DFT results

Q: What does r2SCAN+rVV10 with HSE06 band edges give for a bilayer with ZrNCl on top of GeS (remark: this method failed a lab check: barrier for holes)?
A: The hole barrier from the lower sheet into the upper is 1.93 eV.

Task: estimate the r2SCAN+rVV10 result for tetragonal SrNb4O6 (001) grown on tetragonal CuAl2 (110).
Answer: work of separation 1.56 J/m², shortest distance across 1.84 Å and contact potential -2.56 eV

Q: What does HSE06 + SOC give for InxAl1−xAs (x = 0.5625)/GaAs1−xSbx (x = 0.125), coherently strained to (001)-oriented InP?
A: The electron barrier from the first layer into the second is -0.233 eV, the hole barrier from the first layer into the second is -0.491 eV, the calculated first layer's gap is 1.29 eV and the calculated second layer's gap is 0.569 eV.

Q: What does r2SCAN+rVV10 with HSE06 band edges give for the 1L-antimonene/VSe2 interface (remark: this method failed a lab check: a barrier's change between two contacts, against spectra)?
A: The electron barrier is 1.30 eV and the hole barrier is 0.167 eV.

Q: What does r2SCAN+rVV10 give for chalcopyrite AgInTe2 (110) grown on cubic CdTe (110)?
A: The work of separation is 0.735 J/m², the shortest distance across is 2.76 Å and the interface dipole is 0.0925 eV.

Task: estimate the r2SCAN+rVV10 with HSE06 band edges result for a bilayer with Bi2Se3 on top of HfS2.
Answer: electron barrier from the lower sheet into the upper -0.561 eV

Task: estimate the r2SCAN+rVV10 with HSE06 band edges result for the cubic PbTe (100)/cubic PbS (100) heterojunction.
Answer: valence offset (film less substrate) -0.192 eV and conduction offset (film less substrate) -0.251 eV
In the lab, the interface of PbS with PbTe shows a valence band offset of 0.32 eV (PbS's edge is the higher, film, superlattice, derived from fitted carrier densities, magnetic-field-dependent Hall effect).

Q: What does r2SCAN+rVV10 with HSE06 band edges give for P4/nmm LaOF(101) on P63/mmc WS2(0001)?
A: The valence offset (film less substrate) is -1.10 eV and the conduction offset (film less substrate) is 3.79 eV.

Task: estimate the r2SCAN+rVV10 result for tetragonal V3B2 (100) grown on tetragonal ZnF2 (101).
Answer: shortest distance across 1.92 Å and interface dipole -1.16 eV

Task: estimate the r2SCAN+rVV10 result for orthorhombic ZnCl2 (010) grown on rhombohedral CdCl2 (0001).
Answer: work of separation 0.143 J/m², shortest distance across 3.40 Å and interface dipole 0.285 eV

Task: estimate the r2SCAN+rVV10 result for face-centered cubic Al (111) grown on trigonal MgBr2 (0001).
Answer: shortest distance across 3.68 Å and interface dipole 0.248 eV

Q: What does r2SCAN+rVV10 with HSE06 band edges give for the tetragonal Na2HgO2 (001)/ε-GaSe (0001) heterojunction?
A: The valence offset (film less substrate) is 0.788 eV and the conduction offset (film less substrate) is 1.80 eV.

Task: estimate the r2SCAN+rVV10 result for Fm-3m Al(110) on P-3m1 La2O3(01-11).
Answer: shortest distance across 1.81 Å and interface dipole 2.03 eV

Q: What does r2SCAN+rVV10 with HSE06 band edges give for the B1 LiF (100)/tetragonal BaO2 (001) heterojunction, fit 2?
A: The valence offset (film less substrate) is -4.34 eV and the conduction offset (film less substrate) is 3.65 eV.

Task: estimate the r2SCAN+rVV10 with HSE06 band edges result for the cubic CaO (100)/hexagonal ScAl3C3 (10-14) heterojunction, fit 2.
Answer: valence offset (film less substrate) -3.61 eV and conduction offset (film less substrate) 0.969 eV

Task: estimate the r2SCAN+rVV10 result for fcc Ni (110) grown on fcc Co (110), fit 3.
Answer: work of separation 5.95 J/m², shortest distance across 2.44 Å and contact potential -0.258 eV

Task: estimate the HSE06 result for Sr5Cd3Sb3F7 (space group P4/nmm, no. 129) (carriers: holes) (remark: or more).
Answer: hole mass in HSE06, in the heaviest direction 50 mₑ

Q: What does r2SCAN give for Zr3Re3OsBe2 (space group P4322, no. 95)?
A: The bulk modulus is 207 GPa.

Task: estimate the r2SCAN+rVV10 with HSE06 band edges result for F-43m ZnS(110) on R-3m RbHoSe2(10-14) (remark: 4f levels left out).
Answer: valence offset (film less substrate) -0.973 eV and conduction offset (film less substrate) -0.133 eV

Q: What does r2SCAN give for the Ga2AsSb (001)/Ca interface?
A: The interface energy is -3.67 J/m².

Q: What does r2SCAN+rVV10 give for cubic ThO2 (110) grown on hexagonal WS2 (0001)?
A: The work of separation is 0.453 J/m², the shortest distance across is 3.11 Å and the interface dipole is -0.371 eV.

Q: What does a dielectric-dependent hybrid + SOC give for Ba0.5Pb0.5Hf0.25Sn0.75O3/LaScO3, coherently strained to (001)-oriented Ba0.5Pb0.5Hf0.25Sn0.75O3?
A: The hole barrier from the first layer into the second is 0.0189 eV, the calculated first layer's gap is 4.25 eV and the calculated second layer's gap is 6.08 eV.

Q: What does r2SCAN+rVV10 give for cubic Sr3SnO (100) grown on hexagonal NiSb (10-10)?
A: The work of separation is 1.63 J/m², the shortest distance across is 3.14 Å and the contact potential is -1.80 eV.

Q: What does r2SCAN+rVV10 with HSE06 band edges give for the orthorhombic SrZrO3 (010)/orthorhombic SrSnO3 (010) heterojunction?
A: The valence offset (film less substrate) is 0.0116 eV and the conduction offset (film less substrate) is 1.74 eV.